Crystal; Case; Functional; Remark; log₁₀ of uptake rate on NiSi(010) over SiO2 (lower limit, 350 °C); Upper limit of log10 of the uptake rate on NiSi(010) over that on SiO2 at 350 °C
bare NiSi(010), in the setting Pnma, whose b is the shortest axis versus amorphous SiO2 with 4.1 OH per nm²; initial uptake of (cyclopentadienyl)tris(dimethylamido)hafnium with no inhibitor, precursor at 10 Pa; transition-state theory on r2SCAN+rVV10 (no better than guessing on published processes); "this method missed its lab check on sticking probabilities; first steps on ideal surfaces, not a film's selectivity; one patch of a glass that a learned potential made; the limits are for a further step that takes 1 s or no time; the slab has a lower form; this approach missed its lab check on selectivity; uptake on NiSi(010) may be too high"; -1.9; 0.0